PBE predicts that a (001)-oriented IrRu surface [Pmmn] (19.0 Å film) has a mean nearest-neighbour distance of 2.659 angstrom, a slab thickness between the outermost nuclei of 17.93 angstrom and a shortest interatomic distance of 2.617 angstrom.

PBEsol predicts that a (10-11)-oriented 3R-CaSi2 surface (16.1 Å film) has a mean nearest-neighbour distance of 2.584 angstrom, a slab thickness between the outermost nuclei of 13.74 angstrom and a shortest interatomic distance of 2.352 angstrom.

PBE predicts that a (010)-oriented RuCoNa2O4 surface [C2/m] (4.5 Å film) has a mean nearest-neighbour distance of 2.031 angstrom, a slab thickness between the outermost nuclei of 3.489 angstrom and a shortest interatomic distance of 1.868 angstrom.

r²SCAN gives the (100) surface of marcasite-type FeSe2 [Pnnm] (16.5 Å film) a mean nearest-neighbour distance of 2.330 angstrom, a slab thickness between the outermost nuclei of 16.32 angstrom and a shortest interatomic distance of 2.244 angstrom.

PBE predicts that a (001)-oriented eta-Sn4Au surface [Ccce] (6.7 Å film) has a mean nearest-neighbour distance of 2.740 angstrom, a slab thickness between the outermost nuclei of 4.908 angstrom and a shortest interatomic distance of 2.726 angstrom.

PBE gives a (101)-oriented V4TiSi3 surface [I4/mcm] (8.5 Å film) a mean nearest-neighbour distance of 2.459 angstrom, a slab thickness between the outermost nuclei of 6.842 angstrom and a shortest interatomic distance of 2.391 angstrom.

rev-vdW-DF2 predicts that a two-dimensional crystal of GeSb2STe3 [R3m] (2 layers) has a mean nearest-neighbour distance of 2.892 angstrom, a vertical height h between the lowest and highest atoms of 23.98 angstrom and an average interlayer spacing of 13.42 angstrom.

PBE predicts that a (110)-oriented chalcopyrite-type LiPN2 surface (8.1 Å film) has a mean nearest-neighbour distance of 1.714 angstrom, a slab thickness between the outermost nuclei of 7.179 angstrom and a shortest interatomic distance of 1.528 angstrom.

PBEsol gives the (001) surface of TaNb4N5 [I4/m] (4.3 Å film) a mean nearest-neighbour distance of 2.147 angstrom, a slab thickness between the outermost nuclei of 2.493 angstrom and a shortest interatomic distance of 2.015 angstrom.

PBE+D3(BJ) gives a two-dimensional crystal of SO6I2 [C2/c] (2 layers) a mean nearest-neighbour distance of 1.720 angstrom, a vertical height h between the lowest and highest atoms of 6.053 angstrom and an average interlayer spacing of 4.213 angstrom.

PBE gives a (11-20)-oriented InAgTe2 surface [R3m] (4.7 Å film) a mean nearest-neighbour distance of 2.742 angstrom, a slab thickness between the outermost nuclei of 3.251 angstrom and a shortest interatomic distance of 2.721 angstrom.

PBE gives a (110)-oriented In4Ni surface [Ccce] (11.1 Å film) a mean nearest-neighbour distance of 2.592 angstrom, a slab thickness between the outermost nuclei of 9.168 angstrom and a shortest interatomic distance of 2.565 angstrom.

PBEsol predicts that a (100)-oriented ε-SnCu3 surface [Pmmn] (6.4 Å film) has a mean nearest-neighbour distance of 2.597 angstrom, a slab thickness between the outermost nuclei of 4.776 angstrom and a shortest interatomic distance of 2.516 angstrom.

PBEsol predicts that the (100) surface of IrPtSi2 [Pmn21] (5.3 Å film) has a mean nearest-neighbour distance of 2.348 angstrom, a slab thickness between the outermost nuclei of 3.394 angstrom and a shortest interatomic distance of 2.319 angstrom.

PBE predicts that the (100) surface of GaAlN2 [Pmn21] (6.3 Å film) has a mean nearest-neighbour distance of 1.849 angstrom, a slab thickness between the outermost nuclei of 4.854 angstrom and a shortest interatomic distance of 1.795 angstrom.

PBEsol predicts that a two-dimensional crystal of WMo2Se3Te3 has a mean nearest-neighbour distance of 2.584 angstrom, a vertical height h between the lowest and highest atoms of 3.474 angstrom, a lattice parameter along the a axis of 5.856 angstrom, an average distance d_avg from W to the 6 nearest atoms of 2.616 angstrom and an average distance d_avg from Mo to the 6 nearest atoms of 2.614 angstrom.